Calculated properties

β-ZrF4(100), ligand transfer F* + TiCl4 → Cl* + TiFCl3, which hands Cl to a top Zr atom (originally bonded to 6 F; already with 2 Cl in place of as many F), 1.54 nm² cell / HSE06-D3(BJ)//r2SCAN+rVV10 (remark: not checked against measurements) / adsorption energy of the reactant in the initial state, negative when bound: -0.77 eV
AlN, Mg–Ti complex (MgAl–TiAl), charge +1, spin 1/2, about Cs symmetry, nucleus: Al with 4 N at 1.87 to 1.91 Å, 1.91 Å from the atom with the most spin, mean of 2 alike / DFT-HSE06 (remark: the isotropic part lacks core polarization) / principal ²⁷Al hyperfine coupling of smallest magnitude: -24.2 MHz / aluminum-27 A-tensor principal value ranked second by magnitude: -26.7 MHz / principal ²⁷Al hyperfine coupling of largest magnitude: -27.6 MHz
BaF2 [Fm-3m, #225], CaF2-type, under pure shear stress on (001) along [110] / DFT-r2SCAN (remark: this method missed its lab check; in r2SCAN an instability sets in before the peak) / theoretical strength in shear τth (first local maximum of the Cauchy stress): 5.08 GPa / theoretical strength as a fraction of the shear modulus (τth/μ): 0.193
α-cristobalite SiO2(101) surface with 4.9 single silanol groups per nm², O atom (in GeH3O3; bonded to H and O; accepting an H bond from O, donating an H bond to O) of the adsorbed product of the step O-GeH3* + O3 → O-GeH2(OOOH)* (earlier: Ge2H6 binds at O-H and loses GeH3 as GeH4; GeH3 = germyl), adsorption density 0.61 nm⁻² / HSE06 ΔSCF on r2SCAN+rVV10 geometries (remark: not checked against measurements; the product may have lower forms) / O 1s core-electron binding energy shift (ΔCEBE) relative to O bound to O in an isolated O3 molecule: -2.19 eV
bare Nb(110), ordered monolayer of the carboxylic acid C5H10O2 (R-COOH → RCOO* + ½ H2, R = butyl) / rev-vdW-DF2 (remark: not checked against measurements; a small difference, which magnifies errors; at one density or more, a carboxylate has bent over, and binds through its carbon too) / differential reaction energy per molecule from 3.72 to 4.34 molecules/nm² (negative = favorable): -2.9 eV / differential reaction energy per molecule from 4.34 to 5.21 molecules/nm² (negative = favorable): -2.6 eV
clean rutile SnO2(110), ordered monolayer of the phosphonic acid C4H11O3P (R-PO(OH)2 → RPO3H* + H*, R = butyl, H* on a surface anion) / BEEF-vdW on rev-vdW-DF2 geometries (remark: this kind of calculation missed its lab check; sensitive to the slab's thickness; at one density or more, not every molecule is bonded to the surface; at one density or more, protons moved, so the layer isn't quite the equation's product; at one density or more, a proton has passed between the heads, so the equation gives their average form) / grafting density giving the lowest per-molecule energy (of 2.33, 3.11 and 4.66): 2.33 molecules/nm²
the gas-phase protolysis SiI2(OCH3)2 + HI → SiI3OCH3 + CH3OH / ωB97X-D3(BJ) / Si–O bond distance (reacting bond, first reactant): 1.61 Å / Si-O Mayer BO (reacting bond, reactant 1): 1.31 / Si partial charge in the first reactant (Hirshfeld scheme): 0.38 e / second reactant's reacting H–I bond length: 1.61 Å / MBO(H–I) for the reacting bond in the second reactant: 0.99
monoclinic HfO2, Lu–Ta complex (LuHf–TaHf), charge +1, spin 1/2, about C1 symmetry, nucleus: O with 3 Hf at 2.03 to 2.16 Å, 2.74 Å from the atom with the most spin / DFT-HSE06 / isotropic hyperfine interaction with the oxygen-17 nucleus: -10.3 MHz / anisotropic part b of the ¹⁷O hyperfine interaction (A∥ = a_iso + 2b): -10.7 MHz / ¹⁷O quadrupole coupling constant: -1.34 MHz / quadrupole asymmetry parameter: 0.77 / local spin population from Voronoi analysis: 0.061 electrons / local s-channel spin population (PAW-sphere projection): 0.002 electrons
amorphous In-Zn mixed oxide with a molar In-to-Zn ratio of 5:1, In atom (neighbours O at 2.12, 2.15, 2.19, 2.20, 2.22 and 2.26 Å; nearest metal Zn at 2.89 Å), defect-free, melt-quenched sample 7 / HSE06 ΔSCF on r2SCAN geometries (remark: not checked against measurements; a learned potential made the glass) / In 3d core-level shift (CLS) from the mean In binding energy in the pristine film: -0.34 eV
the reaction H2* → 2 H* on Al/Rh-terminated RhAl(110) precovered with 3.0 N(CH3)2 per nm², 1.01 nm² cell / optB88-vdW//rev-vdW-DF2 (remark: the same calculation in rev-vdW-DF2 missed its lab check on clean surfaces' barriers; it may split as it lands) / activation energy (Ea) relative to the adsorbed reactant state: 0.03 eV
HfC [Fm-3m, #225], Al diffusion via vacancies, C-site species + V_C pair, chemical-potential range cut off by elemental precipitation or spontaneous vacancies, stability against other compounds not imposed / DFT-r2SCAN (remark: this method missed its lab check; diffusion in real samples may be far faster) / activation energy of diffusion with equilibrium vacancies, Hf-rich: 2.92 eV / activation energy of diffusion with equilibrium vacancies, C-rich: 4.37 eV
bond-breaking step CHNH2* → NH2* + CH* on the Al/Cu-terminated (101) slab of θ-CuAl2 / r2SCAN+rVV10//rev-vdW-DF2 (remark: the same calculation in rev-vdW-DF2 missed its lab check) / activation energy (Ea) relative to the adsorbed reactant state: 0.97 eV